DFT results

crystal; symmetry; system; theory; remark; formation enthalpy [eV]
In6P5As; No. 6; neutral As-on-P antisite defect (As(P)) (site 3 of 5), 24-atom cell, from the pure elements; HSE; doubtful: it includes the strain energy of another functional's geometry; -0.07
Ga7AlN6P2; No. 6; neutral P vacancy (V(P)) (next to 4 Ga), 32-atom cell, from the pure elements; r²SCAN; -; 1.49
ZnSnO3; No. 155; neutral Zn interstitial (Zn(i)), 40-atom cell, from the pure elements; r2SCAN+D3(BJ)-ATM; doubtful; 3.48
Mg3Ir2RhIn3; No. 189; neutral In-on-Ir antisite defect (In(Ir)), 27-atom cell, from the pure elements; r²SCAN; doubtful; 0.72
In2S3; Fddd; neutral In vacancy (site 1 of 2), 40-atom cell, S-rich; r2SCAN+D4; doubtful: it includes the strain energy of another functional's geometry; 3.62
MgGeNb2O8; Cm; neutral O vacancy (site 4 of 8), 36-atom cell, from the pure elements; MACE-MPA-0 (machine-learned potential); -; 5.02
Ga3AlAsSb3; No. 1; neutral Al vacancy (V(Al)), 32-atom cell, from the pure elements; GGA-PBEsol; -; 1.95
VPt12Au3; No. 123; neutral Pt vacancy (Vac(Pt)) (site 1 of 5), 32-atom cell, from the pure elements; r2SCAN+SOC; doubtful: it includes the strain energy of another functional's geometry; 1.29
MgPb2S2Se; P3m1; neutral S vacancy (next to 3 Mg and 3 Pb), 24-atom cell, from the pure elements; HSE; -; 2.74
HfZrTi2Si8; No. 6; neutral Ti vacancy (V(Ti)) (site 2 of 2), 24-atom cell, from the pure elements; optB88-vdW; doubtful: it includes the strain energy of another functional's geometry; 2.90
La2Rh3Al; No. 166; neutral Al-on-Rh antisite defect (Al(Rh)), 24-atom cell, from the pure elements; GGA-PBEsol; -; 1.11
Sc3InAl3N7; Cm; neutral O interstitial, 42-atom cell, from the pure elements; optB86b-vdW; doubtful: it includes the strain energy of another functional's geometry; -0.04
RbLuO2; P63/mmc; neutral Cu interstitial, 32-atom cell, from the pure elements; HSE; doubtful: it includes the strain energy of another functional's geometry; 5.64
Sr3Rh2Zn; No. 167; neutral Sr interstitial (Sr(i)), 24-atom cell, from the pure elements; HSE; doubtful: it includes the strain energy of another functional's geometry; 1.82
PbBAsO5; No. 144; neutral O vacancy (V(O)) (site 2 of 5), 24-atom cell, from the pure elements; GGA-PBEsol; -; 2.47
Ta5VC3; No. 156; neutral Ta vacancy (Vac(Ta)) (site 2 of 5), 36-atom cell, from the pure elements; GGA-PBEsol; -; 5.44